[ωB97M-V//ωB97X-D3(BJ)] protolytic elimination of HF from WOF4 + HI to form WOF3I in the gas phase: Eckart tunnelling factor κ at 100 °C for the highest TS = 1.3, Eckart tunnelling factor κ at 200 °C for the highest TS = 1.2, Eckart tunnelling factor κ at 300 °C for the highest TS = 1.1, Eckart tunnelling factor κ at 400 °C for the highest TS = 1.1
[B3LYP-D4/C-PCM with no outer waters] aqueous [Cd(H2O2)(OH)2(H2O)2], distorted square pyramidal, singlet, ligand bound by 1 OH, protonated at O and coordinated O; ligand, in any protonation state: peroxide: O–H bond length for the most positively charged H = 0.971 Å, zero-point vibrational energy = 260.2 kJ mol⁻¹, coordination number of the Cd center = 5
[r²SCAN] wurtzite-structure Al0.67Sc0.33N with 4.17% of its cation sites occupied by Y, fully relaxed Al30Sc16Y2N48 supercell, one special quasi-random structure: ε11^S (static, ⊥ c) = 9.79, static dielectric constant parallel to c at constant strain, ε∥^S = 13.54
[HSE06 (relaxed in HSE06)] N_O in amorphous In-Ga-Zn-O (In:Ga:Zn = 2:1:2), on O site, pre-defect bond distances to Zn/In/In = 1.97/2.04/2.09 Å (remark: a learned potential made the glass; not checked against measurements, and a related check on crystals missed; one site in one model): trap depth Ec − Et (0/+) = 0.79 eV, trap depth Ec − Et (-/0) = 0.10 eV, trap level Et − Ev (-/+) = 2.00 eV, trap level Et − Ev (0/+) = 1.65 eV, trap level Et − Ev (-/0) = 2.34 eV
[RPBE on rescaled r2SCAN geometries] nickel monoaluminide (NiAl) (space group Pm-3m), isolated 1.29 nm thick (100) slab, ordered array of 6.1 fluorine adatoms per nm² on the upper face of 9 atomic layers ending in aluminum on both sides (remark: not checked against measurements): fluorine adsorption energy ΔE_ads per adatom (referenced to ½ F2, negative if favorable, without zero-point correction) = -4.47 eV
[rev-vdW-DF2//r2SCAN+rVV10] (111)-oriented silicon in which every top surface atom carries one H atom, etch step H2O2(g) → H2O (near the surface, with no covalent bond to it) + O (on a further Si and a further H), with the surface's Si-H parted (the first reaction of H2O2 near the Si-Si back bond of (*Si)Si(OH)3; once the site has reacted with 2 H2O), lateral cell size: 1.15 nm² (remark: not checked against measurements): pre-reaction adsorption energy (negative = favorable) = -0.59 eV, product energy relative to the separated reactants = -4.66 eV
[r2SCAN+rVV10//rev-vdW-DF2] CH2CHCHCCH2 adsorbed on Si-terminated PtSi(011) (axes b < a < c) (remark: the same calculation in rev-vdW-DF2 missed its lab check): adsorption energy, with more negative values meaning stronger binding = -3.37 eV, formation energy (reference species: CH4(g), H2(g)) = 4.64 eV
[r2SCAN+rVV10] HfCp(NMe2)3 adsorbed on Ge(100)-(2×1), with one H on each dimer atom, molecularly adsorbed at 0.78 per nm²: Bader net charge on the adsorbed molecule or its fragments = -0.01 e, adsorption-induced change in vacuum level, ΔE_vac = -0.20 eV
[r2SCAN+rVV10] bare HfO2(001) (monoclinic, rearranged, 8.5 HCl adsorbed per nm²), in-plane supercell area: 1.05 nm2 (remark: a rebuilt layer, which a real surface needn't reach): q_O from Bader analysis before modification, averaged over surface O that will bond to 1 added H = -1.27 e, ⟨q_Bader⟩ after modification, surface O coordinated by 1 added H = -1.30 e, mean d(O–Hf) of intact back bonds, pre-modification, surface O receiving 1 added H = 1.955 Å, avg. O-Hf back bond length, modified surface, intact bonds, surface O with 1 added H = 2.054 Å
[scalar-relativistic r2SCAN] isolated neutral Zr–Tc diatomic system, lowest electronic state found, head-on collision, vs. center-of-mass energy (remark: not checked against measurements): minimum interatomic separation R_min in a collision at 1000 eV = 0.665 Å, minimum interatomic separation R_min in a collision at 3000 eV = 0.4727 Å
[HSE06] substitutional defect Ge_S in an unsupported 1T-HfS2 sheet one monolayer thick (remark: not checked against measurements): formation energy when neutral (from diamond-structure Ge and α-S) = 4.79 eV
[HSE06 ΔSCF on r2SCAN+rVV10 geometries] surface-hydroxylated anatase TiO2(001) (4.7 OH_t/nm²), C atom (in C5H16NSi, which has no bond to the surface; bonded to 3 H and Si; C-Si 1.86 Å) of reacted SiMe3(NMe2) (turned into C5H16NSi (with H from the slab, with no bond to the surface)), adsorbate coverage of 0.78 per nm² (remark: its lab check passed, but had no case like this; the real surface's full reconstruction is left out; other products may be lower): C 1s BE (vs. E_vac of the adsorbate-free surface, one-point calibration to experiment) = 291.10 eV
[HSE06+rVV10 on r2SCAN+rVV10 geometries] Bi adatom on free-standing 1L 1H-MoSe2 with one V_Mo point defect (remark: not checked against measurements; a trap on the path costs more to leave; assumes that the spin changes freely; leaving the opening costs more): permeation barrier across the sheet, referenced to the landing site = 1.22 eV
[a collision-limit estimate on CCSD(T)//PBE0-D3(BJ) with Lindemann falloff] gas-phase reaction AlH2Cl → AlHCl + H (remark: not checked against measurements): log10 of an upper bound on the rate constant in s⁻¹ at 300 °C, in 100 Pa of N2 = -19.8
[transition-state theory on optB88-vdW//r2SCAN+rVV10] clean Cu(111) surface, reaction Hf(NEtMe)4 → C12H31HfN4* + H* (by C-H scission; Hf(NEtMe)4 = tetrakis(ethylmethylamido)hafnium) at a full inhibitor layer of butanethiol (bound by BuSH → C4H9S* + ½ H2; 6.1 per nm²), less one molecule per cell,, at a gas pressure of 10 Pa, in a 1.48 nm² simulation cell (remark: not checked against measurements; a surface atom is drawn up, over an unknown barrier; an unconfirmed saddle; with estimated vibrations): log10(k_rev/s⁻¹) at 250 °C = 10.0
[r2SCAN on r2SCAN+rVV10 geometries] Sc in place of Al paired with Sc in place of Al at the 180° domain wall on (21-30) in wurtzite AlN, an IDB* with a kink every 2½ cells, whose step moves those kinks, charge 0, defect at (0.333, 0.667, 0) and (-0.333, 0.333, -0.5) of the non-polar parent's cell, one defect per 82 Å² of wall (remark: not checked against measurements): overall DW propagation barrier across the defect site (easier direction) = 1.216 eV, overall DW propagation barrier across the defect site (harder direction) = 1.216 eV, energy barrier for moving the defect-free domain wall over the same wall area = 1.027 eV
[r2SCAN+rVV10] Ba-substituted perovskite SrTiO3 (4 Ba on Sr sites per 8 formula units), one quasi-random cell, (001) film at +1% biaxial strain, space group Ama2 (remark: not checked against measurements; for one orientation of the dopants): calculated bandgap = 2.50 eV
[ωB97M-V//ωB97X-D3(BJ)] gaseous Co(MeCp)(CO)2, name: dicarbonyl(methylcyclopentadienyl)cobalt (remark: the double hybrid and the other functionals disagree): VIE = 7.24 eV, first adiabatic ionization energy = 6.72 eV
[transition-state theory on ωB97M(2)//PBE0-D3(BJ)] gas-phase reaction HfCp(NMe2)3 + NH3 → Hf(NH2)(NMe2)3 + CpH (remark: not checked against measurements; the barrier from the reactants' complex may be much higher): log10 k_eff (s⁻¹) per molecule at 100 Pa co-reactant pressure and 200 °C = -12.9, log10 k_eff (s⁻¹) per molecule at 100 Pa co-reactant pressure and 300 °C = -10.2, log10 k_eff (s⁻¹) per molecule at 100 Pa co-reactant pressure and 400 °C = -8.4
[DD-RSH-CAM] wurtzite beryllium oxide, Li_i (remark: a lower state may be missing; this method missed its lab check on levels): ZPL energy for hole capture by the 0 charge state = 10.04 eV, dFC (hole capture, initial charge state 0) = 3.07 eV, average phonon energy for hole capture in charge state 0 = 96 meV, lower bound to the Huang-Rhys S factor for hole capture at a centre in charge state 0 = 31.9, classical energy barrier for hole capture by multiphonon emission at charge 0 = 3.97 eV, emission maximum assuming radiative hole capture by a center of charge 0 = 6.98 eV
[DD-PBE0 on HSE06 geometries] monoclinic ZrO2 (space group P21/c), vacancy of Zr, charge -3, spin 1/2, about C1 symmetry, nucleus: Zr with 7 O at 2.07 to 2.25 Å, 3.2 Å from the atom with the most spin (remark: this charge is never the stable one; the isotropic part lacks core polarization): ⁹¹Zr dipolar hyperfine term T (A∥ = a_iso + 2T) = -0.08 MHz
[r²SCAN] bixbyite indium oxide, N_O-Si_In associate, charge +3, C1 symmetry, atom: the defect's N, with 1 O and 1 Si as neighbours: Einstein wavenumber ν̃_E in the stiffest direction with the remaining atoms held fixed = 827 cm⁻¹, Einstein wavenumber along the intermediate principal axis (all other atoms fixed) = 615 cm⁻¹, Einstein wavenumber along the softest principal axis (all other atoms fixed) = 267 cm⁻¹
[RPBE//r2SCAN+rVV10] hydroxylated (0001) surface of α-Al2O3 (15.3 bridging OH per nm²) after OH-to-F exchange of 5.1 per nm², reaction OH(surface) + 1/2 F2(g) → F(surface) + 1/2 O2(g) + 1/2 H2(g), in-plane supercell area: 1.37 nm2 (remark: not checked against measurements): integral reaction energy at this coverage, averaged from zero coverage = -1.13 eV
[PBE0-D3(BJ)/SMD//B3LYP-D4] the aqueous cleavage of the Si-Si bond of SiHF2-SiH3 (a cluster model of silicon) by HF2⁻, 3 further explicit waters, etchant at 1 mol/L, associative path (remark: this method missed its lab check): ΔG(INT3) vs. separated reactants (bond broken, new group on the center, 25 °C) = 30.1 kJ mol⁻¹, Gibbs free energy change from the separated reactants to the product complex at 25 °C = -119.0 kJ mol⁻¹